First-principles data

Q: What does GGA-PBE give for Sn at the Pb position (SnPb) in Li6PtPb2 (space group #189) (substituted fraction x = 1/6) (remark: doubtful: it includes the strain energy of another functional's geometry)?
A: The substitution energy is -0.3 eV.

Task: estimate the GGA-PBE result for GeSiN2 (space group I-42d).
Answer: calculated band gap 0.0 eV

Task: estimate the r²SCAN+rVV10 result for HfSnSe4 (space group #10).
Answer: density of states within about 0.2 eV of the Fermi level 0.162 states/eV per atom

Task: estimate the DFT-LDA result for neutral Pb on the Te site (PbTe) (next to 6 Pb) in Pb3CdTe4 (space group #166) (32-atom cell, μi = μi(pure element)) (remark: doubtful: it includes the strain energy of another functional's geometry).
Answer: formation energy 1.9 eV

Task: estimate the r²SCAN result for RuNi2Si6 (space group #139).
Answer: density of states within about 0.2 eV of the Fermi level 0.301 states/eV per atom

Q: What does r²SCAN give for PbSnSeTe(11-20) surface (space group #160) (8.8 Å thick film)?
A: The ionization potential is 4.7 eV.

Task: estimate the PET-OMat-S (machine-learned potential) result for ZnSb2(001) surface (space group #205) (9.8 Å thick film).
Answer: surface energy 0.2 J/m2

Task: estimate the r²SCAN result for Ti5NbN6(100) surface (space group #12) (13.5 Å thick film).
Answer: density of states within about 0.2 eV of the Fermi level 0.382 states/eV per atom

Q: What does HSE give for CsKHCl (space group P4mm)?
A: The calculated widest gap near the Fermi level is 4.041 eV and the calculated gap between filled and empty levels is 4.041 eV.

Task: estimate the SCAN result for In2GaP3(100) surface (space group #119) (10.1 Å thick film).
Answer: calculated smallest direct gap 1.493 eV

Q: What does GGA-PBE give for ordered Zr0.5Ti0.5Si (space group #26)?
A: The formation energy is -0.8 eV/atom.

Q: What does PET-OMat-S (machine-learned potential) give for LiCuTi4S8 (space group #216)?
A: The formation energy is -1.3 eV/atom.